Simulation summary

ordered In0.4Ga0.2Al0.4P0.4As0.6 in Pm | PBEsol | density: 4.465 g/cm^3 | ⟨dNN⟩: 2.442 Å | unit-cell parameter a: 7.046 Å | b: 4.076 Å | unit cell dimension c: 16.74 Å | lattice angle β of the conventional cell: 98.10 deg
ZrTiSi4 in F222 | PBEsol | unit-cell parameter a: 4.920 Å | b: 8.413 Å | unit cell dimension c: 8.743 Å | density: 4.614 g/cm^3 | ⟨dNN⟩: 2.589 Å | shortest interatomic distance: 2.572 Å
Cd2SeTe in P3m1 | LDA (remark: doubtful: it includes the strain energy of another functional's geometry) | enthalpy of formation: -0.40 eV atom⁻¹
ordered GeSe1.5S0.5 in Cm | r2SCAN+D3(BJ) (remark: doubtful: it includes the strain energy of another functional's geometry) | enthalpy of formation: -0.31 eV atom⁻¹